Calculated properties

With G0W0@r²SCAN (with r²SCAN's spin-orbit coupling added), we obtain for the cesium thallium fluoride CsTl3F4 [Pmc21] a smallest direct bandgap in single-shot GW (G₀W₀) with spin–orbit effects of 5.32 eV and a calculated G₀W₀+SOC gap difference E_g(direct) − E_g(fundamental) of 0.25 eV.

With hybrid DFT (HSE06), we obtain for the rubidium silver oxide RbAgO2 [Cmcm] a calculated E_g^dir of 3.15 eV.

Calculations on the chromium fluoride CrF2 [I4/mmm] with DFT (r2SCAN) yield a net magnetization of 0.4 Bohr magnetons per atom.

Calculations on CdI2-type HfS2 with vdW-DF3-opt2 yield a crystallographic density D_x of 6.14 g/cc. Measurements on HfS2 (P-3m1) find a density of 6.03 g/cm³ (hexagonal, theoretical density).

Calculations on CdTeO3 [Pnma] with DFT-PBE yield a net magnetization of 0.0 Bohr magnetons per atom.

Calculations on the sodium zinc phosphide NaZnP [P4/nmm] with QSGW with the vertex yield a vertex-corrected QSGW band gap of 2.07 eV and an E_g^dir (QSGW + vertex) of 2.07 eV.

With hybrid DFT (HSE06), we obtain for the silver fluoride Ag3F8 [P-1] a calculated band gap of 2.4 eV.

Calculations on intermetallic LiYb2ZnSn2 [P-6m2] with DFT (r2SCAN) yield a highest magnetic moment on any atom of 0.24 Bohr magnetons, a magnetization of 0.00 T, an abs(P(E_F)) of 0.0 % and a min(E_non-FM) − E_FM of -1.1 meV per magnetic atom.

With PBEsol+U+V (U and V by linear response), we obtain for CoTiF6 [R-3] a highest PBEsol+U+V on-site magnetic moment of 2.64 Bohr magnetons.

With r²SCAN+rVV10, we obtain for LiOH [P1] a crystallographic density D_x of 1.74 g/cc, an energy above the convex hull of competing phases of 35 meV/atom and a cohesive energy (E_coh) of 3.90 eV per atom. As measured, LiOH (P4/nmm) has a density of 1.46 g/cm³ and a cohesive energy of 263.68 kcal/mol, or 3.8114 eV per atom (single crystal, 0 K).

With DFT (r2SCAN), we obtain for the protactinium cobalt silicide Pa2Co3Si [P63/mmc] a volume per atom of 15 Å3/atom.

With DFT (r2SCAN), we obtain for β-AlLi5O4 a formation energy from the elements of -2.4 eV per atom.

With DFT (r2SCAN), we obtain for cubic ZrPbO3 a crystallographic density D_x of 7.99 g/cc, an energy above the convex hull of competing phases of 92 meV/atom and a cohesive energy (E_coh) of 6.06 eV per atom. In the lab, it shows a density of 7.9826 g/cm³ (cubic perovskite, 520 K, X-ray density from lattice constant).

Calculations on intermetallic Gd3MgRu2 [P4/mmm] with DFT (r2SCAN) yield a formation energy from the elements of -0.2 eV per atom.

Calculations on the lanthanum scandium gallium oxide La2ScGaO6 [P21/c] with r²SCANh yield a formation energy from the elements of -3.4 eV per atom.

With DFT (r2SCAN), we obtain for the barium manganese phosphide Ba7Mn16P16 [C2/m] a volume per atom of 22 Å3/atom.